{"compound": "gas-phase DI channel e⁻ + AlBr3 → 2e⁻ + AlBr2⁺ + Br", "method": "PBE0-D3(BJ)//ωB97X-D3(BJ)", "remark": "not checked against measurements", "thermochemical threshold Eth(0 K) [eV]": 11.74}
{"compound": "gas-phase dissociative electron attachment e⁻ + GeMe2Cl → GeMeCl + CH3⁻", "method": "CCSD(T)//ωB97X-D3(BJ)", "remark": "not checked against measurements", "thermochemical threshold Eth(0 K) [eV]": 1.65}
{"compound": "the gas-phase dissociative ionization e⁻ + SeMe(NHMe) → Se(NHMe) + CH3⁺ + 2 e⁻", "method": "B2GP-PLYP-D3(BJ)//ωB97X-D3(BJ)", "remark": "not checked against measurements", "thermochemical threshold Eth(0 K) [eV]": 11.96}
{"compound": "Si atom loss on electron ionization of gas-phase Si(NC4H8) (giving rearranged NC4H8⁺ + 2e⁻)", "system": "ligand: pyrrolidino", "method": "ωB97M-V//ωB97X-D3(BJ)", "remark": "not checked against measurements", "thermochemical threshold Eth(0 K) [eV]": 9.07}
{"compound": "gas-phase dissociative electron attachment e⁻ + Hf(MeCp)(NMe2)3 → Hf(NMe2)3⁻ + MeCp", "method": "B2GP-PLYP-D3(BJ)//ωB97X-D3(BJ)", "remark": "not checked against measurements", "thermochemical threshold Eth(0 K) [eV]": 4.27}
{"compound": "the gas-phase ion-pair formation e⁻ + MoO(OMe)2 → MoO(OMe)⁻ + OCH3⁺ (rearranged) + e⁻", "method": "CCSD(T)//ωB97X-D3(BJ)", "remark": "not checked against measurements; some of this molecule's thresholds have a large triples correction; a ground state's spin is unsure", "thermochemical threshold Eth(0 K) [eV]": 10.12}
{"compound": "the gas-phase dissociative ionization e⁻ + Ti(CH2SiMe3)Cl3 → TiCl3 + CH2SiMe3⁺ (rearranged) + 2 e⁻", "method": "r²SCAN-D4//ωB97X-D3(BJ)", "remark": "not checked against measurements", "thermochemical threshold Eth(0 K) [eV]": 9.03}
{"compound": "the gas-phase dissociative electron attachment e⁻ + AlMe2(NH2) → AlMe(NH2)⁻ + CH3", "method": "r²SCAN-D4//ωB97X-D3(BJ)", "remark": "not checked against measurements", "thermochemical threshold Eth(0 K) [eV]": 2.53}
{"compound": "gas-phase dissociative electron attachment e⁻ + InCl(OEt) → InCl + OEt⁻", "method": "r²SCAN-D4//ωB97X-D3(BJ)", "remark": "not checked against measurements", "thermochemical threshold Eth(0 K) [eV]": -0.41}
{"compound": "dissociative ionization of gaseous TaO(NH2)2 into Ta(NH2)2 + O⁺ + 2 e⁻ by electron impact", "method": "PBE0-D3(BJ)//ωB97X-D3(BJ)", "remark": "not checked against measurements", "thermochemical threshold Eth(0 K) [eV]": 22.02}
{"compound": "the gas-phase dissociative ionization e⁻ + TaCl4(NMe2) → TaCl3(NMe2)⁺ + Cl + 2 e⁻", "method": "r²SCAN-D4//ωB97X-D3(BJ)", "remark": "not checked against measurements", "thermochemical threshold Eth(0 K) [eV]": 10.20}
{"compound": "the gas-phase dissociative electron attachment e⁻ + AlCl2(NC4H8) → AlCl(NC4H8) + Cl⁻", "system": "ligand: pyrrolidino", "method": "B2GP-PLYP-D3(BJ)//ωB97X-D3(BJ)", "remark": "not checked against measurements", "thermochemical threshold Eth(0 K) [eV]": 1.54}
{"compound": "gas-phase dissociative electron attachment e⁻ + Bi(NMe2)2 → Bi(NMe2) + NMe2⁻", "method": "PBE0-D3(BJ)//ωB97X-D3(BJ)", "remark": "not checked against measurements; a ground state's spin is unsure", "thermochemical threshold Eth(0 K) [eV]": 0.98}
{"compound": "fragmentation of gaseous Sb(CF3)3 into Sb(CF3)2 and CF3⁻ upon electron capture", "method": "ωB97M-V//ωB97X-D3(BJ)", "remark": "not checked against measurements", "thermochemical threshold Eth(0 K) [eV]": 0.54}
{"compound": "gas-phase dissociative ionization e⁻ + Se(NMe2)(OH) → Se(OH)⁺ + NMe2 + 2 e⁻", "method": "r²SCAN-D4//ωB97X-D3(BJ)", "remark": "not checked against measurements", "thermochemical threshold Eth(0 K) [eV]": 11.15}
{"compound": "gas-phase dissociative ionization e⁻ + BCpCl2 → BCpCl⁺ + Cl + 2 e⁻", "method": "B2GP-PLYP-D3(BJ)//ωB97X-D3(BJ)", "remark": "not checked against measurements", "thermochemical threshold Eth(0 K) [eV]": 10.01}
{"compound": "the gas-phase dissociative ionization e⁻ + MoBr2(CO)2 → MoBr2(CO)⁺ + CO + 2 e⁻", "method": "CCSD(T)//ωB97X-D3(BJ)", "remark": "not checked against measurements", "thermochemical threshold Eth(0 K) [eV]": 9.79}
{"compound": "electron-impact production of F⁺ from gaseous XeF with neutral Xe and 2 free electrons in the final state", "method": "CCSD(T)//ωB97X-D3(BJ)", "remark": "not checked against measurements", "thermochemical threshold Eth(0 K) [eV]": 17.44}
{"compound": "Br⁻ formation from gaseous SiCl3Br by electron-induced ion-pair dissociation, leaving SiCl3⁺", "method": "r²SCAN-D4//ωB97X-D3(BJ)", "remark": "not checked against measurements", "thermochemical threshold Eth(0 K) [eV]": 8.46}
{"compound": "gas-phase dissociative ionization e⁻ + InMe(OMe)2 → InMe(OMe) + OCH3⁺ (rearranged) + 2 e⁻", "method": "B2GP-PLYP-D3(BJ)//ωB97X-D3(BJ)", "remark": "not checked against measurements", "thermochemical threshold Eth(0 K) [eV]": 10.25}
{"compound": "the gas-phase dissociative ionization e⁻ + CClBr3 → CBr3⁺ + Cl + 2 e⁻", "method": "PBE0-D3(BJ)//ωB97X-D3(BJ)", "thermochemical threshold Eth(0 K) [eV]": 10.62}
{"compound": "the gas-phase dissociative electron attachment e⁻ + Ag(MeCp) → Ag⁻ + MeCp", "method": "ωB97M-V//ωB97X-D3(BJ)", "remark": "not checked against measurements", "thermochemical threshold Eth(0 K) [eV]": 0.34}
{"compound": "electron-impact production of O⁺ from gaseous VO with neutral V and 2 free electrons in the final state", "method": "ωB97M-V//ωB97X-D3(BJ)", "remark": "not checked against measurements; a ground state's spin is unsure", "thermochemical threshold Eth(0 K) [eV]": 19.84}
{"compound": "the gas-phase dissociative electron attachment e⁻ + SnH(vinyl) → SnH + C2H3⁻", "method": "ωB97M-V//ωB97X-D3(BJ)", "remark": "not checked against measurements", "thermochemical threshold Eth(0 K) [eV]": 2.02}
{"compound": "the gas-phase ion-pair formation e⁻ + In(iPr)2 → In(iPr)⁺ + iPr⁻ + e⁻", "method": "ωB97M-V//ωB97X-D3(BJ)", "remark": "not checked against measurements", "thermochemical threshold Eth(0 K) [eV]": 7.69}
{"compound": "gas-phase dissociative electron attachment e⁻ + tBuNHNH2 → tBu⁻ + N2H3", "system": "parent molecule: tert-butylhydrazine", "method": "CCSD(T)//ωB97X-D3(BJ)", "remark": "not checked against measurements", "thermochemical threshold Eth(0 K) [eV]": 2.83}
{"compound": "gas-phase dissociative electron attachment e⁻ + SeH(NMe2) → Se(NMe2) + H⁻", "method": "ωB97M-V//ωB97X-D3(BJ)", "remark": "not checked against measurements", "thermochemical threshold Eth(0 K) [eV]": 1.95}
{"compound": "gas-phase EI fragmentation CF3CH2CHF2 + e⁻ → [CHF2CHCF3]⁺ (rearrangement ion) + H + 2e⁻", "system": "parent molecule: 1,1,1,3,3-pentafluoropropane", "method": "r²SCAN-D4//ωB97X-D3(BJ)", "thermochemical threshold Eth(0 K) [eV]": 13.33}
{"compound": "the gas-phase dissociative electron attachment e⁻ + GeClBr3 → GeBr3⁻ + Cl", "method": "PBE0-D3(BJ)//ωB97X-D3(BJ)", "remark": "not checked against measurements", "thermochemical threshold Eth(0 K) [eV]": -0.16}
{"compound": "dissociative electron attachment to gas-phase MnO(OH) yielding Mn(OH)⁻ + O", "method": "ωB97M-V//ωB97X-D3(BJ)", "remark": "not checked against measurements; spin-contaminated", "thermochemical threshold Eth(0 K) [eV]": 3.04}
{"compound": "the gas-phase ion-pair formation e⁻ + Pt(OAc) → Pt⁺ + OAc⁻ + e⁻", "method": "ωB97M-V//ωB97X-D3(BJ)", "remark": "not checked against measurements; includes a large, rough spin-orbit shift", "thermochemical threshold Eth(0 K) [eV]": 8.50}
{"compound": "gas-phase dissociative electron attachment e⁻ + SnH3(SMe) → SnH3 + SMe⁻", "method": "B2GP-PLYP-D3(BJ)//ωB97X-D3(BJ)", "remark": "not checked against measurements", "thermochemical threshold Eth(0 K) [eV]": 1.18}